DFT results

DFT (r2SCAN) gives a substitutional carbon impurity at the oxygen site (CO) in corundum (aluminum oxide) (lowest-energy structure taken separately for each charge) (remark: not checked against measurements) a (−1/−2) charge transition level above the VBM of 4.74 eV, a pressure dependence of the (-1/-2) level above E_V, d(E_T − E_V)/dP of 32 meV/GPa and a pressure coefficient of the depth of the (-1/-2) charge transition level below the conduction band edge of 17 meV/GPa.

harmonic transition-state theory on optB88-vdW//rev-vdW-DF2 gives the reaction CH3CH2CH3* → CH3CH2CH2* + H* on Ir(211) (remark: the same calculation in rev-vdW-DF2 missed its lab check on barriers) a log10 of the forward rate constant in s⁻¹ at 200 °C of 9.1, a log10 of the forward rate constant in s⁻¹ at 300 °C of 9.7, a log10 of the forward rate constant in s⁻¹ at 400 °C of 10.1, a log10 of the reverse rate constant in s⁻¹ at 300 °C, per site at unit coverages of 4.0 and a log10 of the reactive sticking coefficient at 300 °C of -0.8.